First-principles data

| Compound | Symmetry | Case | Functional | Remark | Result |
|---|---|---|---|---|---|
| Rb2GeCl3Br | Fmm2 | - | DFT-PBEsol | - | cell volume per atom 31.8 Å³ per atom |
| triclinic Ni3 Si4 | P-1, no. 2 | neutral V_Ni defect (8-fold site), 35-atom cell | DFT-PBEsol | - | D(E) averaged from about 0.4 eV below to about 0.4 eV above EF 0.332 states/eV per atom |
| LiH3NI | P21 | neutral H vacancy (site 3 of 3), 24-atom cell | PBE0 | - | calculated ε(lowest unoccupied) − ε(highest occupied) 3.341 eV; total spin moment per cell 1 Bohr magnetons |
| Cr4N | Fdd2 | (010) surface, 9.2 Å film | DFT (LDA) | - | E_vac − EF 4.06 eV |
| orthorhombic Al3 Ga4 P7 | Imm2, no. 44 | In_Ga defect (site 2 of 2), 1 in 8 | DFT-r2SCAN | - | lattice parameter a 3.888 Å; lattice parameter b 27.21 Å; c lattice constant 5.490 Å; avg. dopant–NN distance (4 neighbors) 2.516 Å; atomic volume change ΔΩ/Ω0 1.715 % |
| CaCd2 | P63/mmc | - | DFT-r2SCAN | - | D(E) averaged from about 0.4 eV below to about 0.4 eV above EF 0.431 states/eV per atom |
| δ-tungsten mononitride | P-6m2, no. 187 | B_N defect, 1 in 18 | DFT-HSE06 | doubtful: the cells may differ in a second way, such as a distortion that only some of them made, so their differences needn't come from the stated change | D(E) averaged from about 0.4 eV below to about 0.4 eV above EF 0.370 states/eV per atom |
| Ca2Zn3Ga4Si | P-4m2 | neutral Ga-on-Zn antisite (4-fold site), 30-atom cell | GAM | - | D(E) averaged from about 0.4 eV below to about 0.4 eV above EF 0.261 states/eV per atom |
| trigonal As2 Hf1 P2 Ti3 | P3m1, no. 156 | - | DFT-PBEsol | - | minimum optical phonon frequency ω_min at the Γ point (imaginary modes negative) 108.8 cm⁻¹ |
| monoclinic zirconium orthogermanate | P21/c, no. 14 | (010) facet, 9.3 Å film | WC | doubtful: it includes the strain energy of another functional's geometry | surface energy σ 1.10 J m-2 |
| Ag1 B1 S2 | - | (100)-cut slab, about 13 Å thick (on the ordered crystal's own axes) | HISS | - | VBM depth below vacuum 6.76 eV |
| rhombohedral Ir3 Sn4 | R-3m, no. 166 | (10-11) facet, 10.7 Å film | rev-vdW-DF2 | - | E_vac − EF 4.50 eV |
| monoclinic Ge1 O4 Si1 | P21/c, no. 14 | neutral V_Ge defect, 36-atom cell, from the pure elements | DFT-r2SCAN | - | ΔEf 11.86 eV |
| monoclinic Ni1 Pt3 Rh1 | Cm, no. 8 | - | MACE-MPA-0 (machine-learned potential) | - | Hill-averaged shear modulus GH 80.49 GPa; VRH-averaged elastic modulus E 217.5 GPa; highest Gamma-point phonon wavenumber of the calculated cell 185.3 cm⁻¹; energy of mixing ΔE_mix (reference states: RhNi4 and RhPt4, both in space group I4/m) -32.76 meV atom⁻¹; ν_VRH 0.351; longitudinal wave velocity of the polycrystalline aggregate 4.536 km s⁻¹ |
| rhombohedral La6 O12 Sn1 | R-3, no. 148 | - | DFT-PBEsol | - | D(E) averaged from about 0.4 eV below to about 0.4 eV above EF 1.000 states/eV per atom |
| hexagonal In2 Ir1 Mg4 Pd1 | P-6m2, no. 187 | - | r2SCAN+SOC | - | D(E) averaged from about 0.4 eV below to about 0.4 eV above EF 0.426 states/eV per atom |
| La4SbSe2S | Imma | neutral La vacancy (next to 2 S, 1 Sb and 3 Se), 32-atom cell | WC | - | D(E) averaged from about 0.4 eV below to about 0.4 eV above EF 0.475 states/eV per atom |
| orthorhombic Cr1 La1 S3 | Pnma, no. 62 | Sb_S defect (next to 2 Cr), 1 in 24 | DFT-r2SCAN | - | total spin moment per cell 24.9 Bohr magnetons; maximum site-projected spin moment 3.062 Bohr magnetons |
| tetragonal Cd3 Hg2 S4 Se1 | I-4m2, no. 119 | (100) facet, 4.2 Å film | DFT-r2SCAN | - | VBM depth below vacuum 5.73 eV |
| Pt3Se4Te2 | Cm | - | MACE-MPA-0 (machine-learned potential) | doubtful: it includes the strain energy of another functional's geometry | enthalpy of formation -0.37 eV per atom |
| Cu6InSn | P-6m2 | (11-20) surface, 5.4 Å film | DFT-r2SCAN | - | D(E) averaged from about 0.2 eV below to about 0.2 eV above EF 0.331 states/eV per atom |
| Mg2Au9Zn | P4/mmm | - | DFT (LDA) | doubtful | D(E) averaged from about 0.4 eV below to about 0.4 eV above EF 0.292 states/eV per atom |
| trigonal Al1 Ga7 Se4 Te4 | P3m1, no. 156 | Ge_Ga defect (site 5 of 7), 1 in 21 | r2SCAN+D3(BJ) | doubtful | total spin moment per cell 0.500 Bohr magnetons; maximum site-projected spin moment 0.066 Bohr magnetons |
| Sc3Se | Pnma | In substituting for Sc (14-fold site), 1 in 24 | DFT-r2SCAN | - | lattice parameter a 6.560 Å; lattice parameter b 8.739 Å; c lattice constant 6.065 Å; avg. dopant–NN distance (2 neighbors) 2.969 Å; atomic volume change ΔΩ/Ω0 -0.304 % |